Computed values

| compound | space group | case | theory | remark | result |
|---|---|---|---|---|---|
| monoclinic ZrO2 | - | fluorine interstitial | r2SCAN | the guest may have taken a host atom's site | Q_Bader(F), q = +3 -0.79 e; Q_Bader(F), q = +1 -0.80 e |
| zinc blende InP | F-43m, no. 216 | fluorine interstitial | r²SCAN+rVV10 | - | Q_Bader(F), q = +1 -0.85 e; Q_Bader(F), q = -1 -0.85 e |
| 2H-WS2 | - | sulfur-site fluorine | r²SCAN+rVV10 | - | Q_Bader(F), q = +1 -0.71 e; Q_Bader(F), q = 0 -0.73 e; Q_Bader(F), q = -1 -0.74 e |
| monoclinic As2Se3 | P21/c | interstitial F | r²SCAN+rVV10 | - | Q_Bader(F), q = +1 -0.70 e; Q_Bader(F), q = -1 -0.74 e |
| GeSi3 | P-4m2 | F on Ge's site, an ordered alloy | r2SCAN | may be far off, from a poor partition | Q_Bader(F), q = +1 -0.93 e; Q_Bader(F), q = 0 -0.93 e |
| h-BN | - | fluorine interstitial | r²SCAN+rVV10 | - | Q_Bader(F), q = -1 -0.87 e |
| α-BeO | - | fluorine interstitial | r2SCAN | - | Q_Bader(F), q = +1 -0.93 e; Q_Bader(F), q = -1 -0.97 e |
| rutile TiO2 | - | fluorine interstitial | r2SCAN | - | Q_Bader(F), q = -1 -0.73 e |
| ceria (CeO2) | - | oxygen-site fluorine | r2SCAN | - | Q_Bader(F), q = +1 -0.78 e |
| ZB InAs | - | arsenic-site fluorine | r²SCAN+rVV10 | - | Q_Bader(F), q = +2 -0.80 e; Q_Bader(F), q = 0 -0.84 e |
| interstitial F in a stack of amorphous HfO2 between TiN(001) electrodes with 5.2 more O per nm² | - | 2.3 Å inside the electrode from interface 1, 8.6×10¹³ per cm² | PBEsol | one site in one model; the defect moves or rebonds away from this site; only metastable here | atoms-in-molecules (AIM) net charge on the fluorine atom -0.85 e |
| zinc blende BP | - | phosphorus-site fluorine | r2SCAN | - | Q_Bader(F), q = +1 -0.86 e; Q_Bader(F), q = 0 -0.87 e; Q_Bader(F), q = -1 -0.89 e |
| hexagonal CdSe | - | fluorine interstitial | r²SCAN+rVV10 | - | Q_Bader(F), q = +1 -0.66 e; Q_Bader(F), q = -1 -0.82 e |
| B-Ta2O5 | - | fluorine interstitial | r2SCAN | the guest may have taken a host atom's site | Q_Bader(F), q = +3 -0.73 e; Q_Bader(F), q = +2 -0.73 e; Q_Bader(F), q = +1 -0.73 e |
| wurtzite InN | P6_3mc, no. 186 | fluorine interstitial | r2SCAN | - | Q_Bader(F), q = -1 -0.84 e |
| α-quartz GeO2 | P3121 | interstitial F | r2SCAN | the guest may have taken a host atom's site; this charge state isn't settled | Q_Bader(F), q = +3 -0.73 e |